Calculated properties

Compound & Space group & System & Theory & Remark & Result \\
\hline
zirconium disilicide (ZrSi₂) & Cmcm & Mg substituting for Si (Mg_Si), the lowest of the inequivalent sites & r2SCAN & - & QTAIM atomic charge q(Mg) 1.50 e; Mg magnetic moment 0 μ_B; V_rel 5.5 Å^3; minimum Mg-Si distance 2.67 Å; minimum Mg-Zr distance 2.92 Å \\
amorphous In-Ga oxide (In:Ga = 1:5) & - & 12 O atoms (those within 4 Å of the defect) at an O vacancy (charge 0; the missing O was bonded to 1 In and 2 Ga; nearest metals Ga at 1.5 Å, Ga at 1.7 Å, In at 2.2 Å, Ga at 3.5 Å and Ga at 3.6 Å) & r2SCAN & not checked against measurements; a learned potential made the glass & average initial-state O 1s core-level binding energy shift relative to the same atoms in the defect-free structure 0.07 eV \\
diffusion of the pair of substitutional C and a vacancy on N sites along the Σ13 (510)[001] symmetric tilt grain boundary in rock-salt TiN & - & - & PBEsol & not checked against measurements & defect segregation energy with respect to bulk TiN (negative = bound) -0.16 eV \\
ordered Hf₀.₅Zr₀.₅O₂ & Pc & O monovacancy adjacent to Sc substituting for Hf (V_O–Sc_Hf), on the O site with 2 Hf + 1 Zr neighbours at a mean 2.11 Å, net spin 0 μB at charge +1 and 1 μB at charge 0 & HSE06 + one-dimensional multiphonon theory & from an extrapolated curve; near or past the s-wave limit, so it only shows fast capture; such values missed their lab check badly, and real capture can be far faster & electron trapping cross-section at 300 K, direct multiphonon mechanism, trap charge +1 before capture 5.8e-14 cm²; electron trapping cross-section at 150 K, direct multiphonon mechanism, trap charge +1 before capture 8e-14 cm²; electron trapping cross-section at 450 K, direct multiphonon mechanism, trap charge +1 before capture 5.1e-14 cm²; electron capture coefficient Cn at 300 K by direct multiphonon capture, initial charge state +1 5.1e-07 cm³/s; local Arrhenius activation energy of the electron-capture cross-section σn at about 300 K, trap charge +1 before capture -0.01 eV \\
substoichiometric polar Pca2_1 ZrO₂ with uncompensated oxygen vacancies occupying 1.56% of the O sublattice & - & (111) film at 0% biaxial strain, Zr32O63 cell, uniform polarization reversal with oxygen crossing the cation planes, through Pbcm & PBEsol & the same calculation in r2SCAN+rVV10 missed its lab check; real films switch at far lower fields & intrinsic coercive field from the maximum slope of the switching path, forward 13.9 MV/cm; intrinsic switching field from the maximum slope of the energy path, backward 14.0 MV/cm \\
CHOH(a) → HCO(a) + H(a) on the Al-terminated (100) face of NiAl & - & - & rev-vdW-DF2 & not checked against measurements & reaction energy with each species adsorbed separately -1.50 eV \\
ordered Sc₀.₁₂₅Al₀.₈₇₅N & Cm & Sr substituting for Al (Sr_Al), an ordered alloy, on the 2a site with 4 N neighbours at a mean 1.91 Å & r²SCAN with HSE06 band edges + a polaron self-interaction correction & the host's gap may be too narrow; this method missed its lab check & charge-state transition level (0/-) referenced to the VBM 1.60 eV; charge-state transition level (0/-) under the CBM 3.75 eV \\
substitutional Cu at an Al site of the coincidence interface joining Al-terminated θ-phase CuAl₂(001) to N-terminated WC-structured TaN(0001) & - & one antisite atom per 1.08 nm², matched at 3:15 surface cells, rotated by 15°, TaN strained by 0.1% and -3.7% & r2SCAN & this method missed its lab check; an idealized interface, with no sites tried inside the TaN; the fracture surfaces are metastable; the conductor would break within itself first & negative of the Rice–Wang embrittling potency for an antisite atom on the CuAl₂ fracture surface -0.70 eV; change in the work of separation per unit area, antisite atom on the CuAl₂ fracture surface -0.10 J/m² \\
reaction (CH3)2NNH2* → N(CH3)2* + NH2* on Ir(111) precovered with 1.9 (MeCp) per nm² & - & 1.61 nm² cell & harmonic transition-state theory on rev-vdW-DF2 & this method missed its lab check on clean surfaces' barriers; any barrier to entering the layer is left out; may be too fast, as any rise to the separated fragments isn't counted & log10 of the reactive uptake coefficient at 300 °C, excluding site blocking by the layer 0.0 \\
monoclinic HfO2 & P21/c & Ca on Hf's site next to W on Hf's site, in its lowest form at each charge & HSE06 & the supercell may bias an open shell's anisotropy; not checked against measurements & hydrostatic strain-induced shift in formation energy for charge state q = -2 at ΔV/V = -1.5%, with EF at the valence band maximum 135 meV; hydrostatic strain-induced shift in formation energy for charge state q = -2 at ΔV/V = +1.5%, with EF at the valence band maximum -104 meV; formation enthalpy change of the defect in charge state -2 with -2% equibiaxial strain in the (001) plane, Fermi energy at the valence-band edge 362 meV; formation enthalpy change of the defect in charge state -2 with +2% equibiaxial strain in the (001) plane, Fermi energy at the valence-band edge -306 meV; ΔEf (q = -2, EF = E_VBM) at -1% strain under uniaxial stress along [100] 117 meV; ΔEf (q = -2, EF = E_VBM) at +1% strain under uniaxial stress along [100] -118 meV \\
N_Si point defect near the HfO₂/Si(001) interface & - & 2.1 Å into the Si from interface 1, the upper (001) face of Si against HfO2 & r2SCAN & one site in one model; includes a wider rearrangement of the stack; the same calculation in HSE06 missed its lab check & thermodynamic charge-state transition energy (0/-1) from the top of the silicon valence band 0.51 eV \\
clean (110) face of TiO₂ in the rutile structure & - & surface Ti atom (bonded to 5 O, and to N of the adsorbate; 1.2 Å below the adsorbate-free surface's top heavy atom; one of 2 alike) beside the adsorbed product of the step N2H4 → NHNH2* + H* (N2H4 dissociates at a bond to H), coverage 0.87 per nm² & HSE06 ΔSCF on r²SCAN+rVV10 geometries & the product may have lower forms; less sure for a transition metal in a compound & Ti 2p3/2 CLS relative to the substrate component -0.21 eV \\
quartz (silicon dioxide) & P3₂21 & Si monovacancy adjacent to S substituting for O (V_Si–S_O), charge +1, spin 1/2, about C1 symmetry, nucleus: S with 2 O at 1.57 to 1.59 Å, part of the defect and with the most spin & DD-PBE0 on HSE06 geometries & this charge is never the stable one; the sign means little, as η is near 1 & e²Qq/h of ³³S 37.7 MHz \\
orthorhombic Hf₀.₅Zr₀.₅O₂ film between (001)-oriented tungsten electrodes, with 6.0 extra oxygen atoms per square nanometer & - & Zr atom (bonded to 6 O at 2.03 to 2.25 Å and 1 F at 2.09 Å; bonded to the added F; 3.2 Å into the orthorhombic Hf0.5Zr0.5O2 from the electrode's outer plane that the polarization points towards) at interstitial F (2.5 Å into the orthorhombic Hf0.5Zr0.5O2 from the electrode's outer plane that the polarization points towards) in a stack & r²SCAN ΔSCF & atoms' shifts narrowly missed their lab check; one small model of the interface; the stack has a lower, rebuilt form; includes a wider rearrangement of the stack; without the defect, a final state screened by an electron from the metal, up to 1 eV under the poorly screened one; a final state screened by an electron from the metal, up to 1 eV under the poorly screened one & Zr 3d core-level shift relative to the same atom in the defect-free structure 0.17 eV \\
tetragonal SrTiO₃(001) with SrO termination, initially bare, after uptake of 2.5 HBr/nm² & - & 1.21 nm² cell & RPBE//r²SCAN+rVV10 & - & shift of the vacuum level from the unmodified surface, relative to the potential deep in the slab 3.03 eV \\
aqueous reaction of HF₂⁻ and NH₄⁺ with Si(NH₂)₃-NH₂ (a model cluster for Si3N4) that breaks the Si–N bond & - & 3 further explicit waters, etchant at 1 mol/L, its parts already together, associative path & PBE0-D3(BJ)/SMD//B3LYP-D4 & this method missed its lab check & relative Gibbs energy of TS2 (hydrogen transfer, 25 °C, separated reactants as zero) -30.0 kJ mol⁻¹; free energy of adduct intermediate IM3 with respect to the isolated reactants at 25 °C -38.0 kJ mol⁻¹ \\